We ran DFT (PBEsol) on tetragonal BeK2GeTe4 (I-4, No. 82) and found that its ΔHf is -0.52 eV/atom.
When rhombohedral Ga3InP3Sb (R3m, No. 160) is calculated with hybrid DFT (HSE06), the theoretical band gap is 0.33 eV.
When Ti4SiSn (C2/m) (on the lattice of Ti4AlSn) is calculated with DFT (PBEsol), the density of electronic states g(E) within roughly 0.2 eV on either side of the Fermi level is 0.856 states/eV per atom, the direction-averaged ωp is 3.514 eV and the orientation-averaged ρλ product is 13.53 10⁻¹⁶ Ω m².
When trigonal Al4NP3 (P3m1, No. 156) is calculated with hybrid DFT (HSE06) (remark: doubtful: it includes the strain energy of another functional's geometry), the ΔHf is -0.67 eV/atom.
When monoclinic Al4N3P (Pm, No. 6) (+3% (001) biaxial strain, out-of-plane dimension fixed) is calculated with TPSS, the strain energy Es is 23.52 meV/atom and the mean in-plane stress σ∥ (positive = tensile) is 9.519 GPa.
We ran hybrid DFT (HSE06) on tetragonal Sn2YLa (P4/mmm, No. 123) and found that its min. optical phonon freq. at Γ (imag. as negative) is 51.81 cm^-1.
When monoclinic BiCdAg (C2/m, No. 12) is calculated with DFT (PBEsol), the ΘD (elastic) is 132.1 K.
When tetragonal Zn2Ni3Mo (P4/mmm, No. 123) is calculated with DFT (PBEsol), the bulk modulus K is 196 GPa.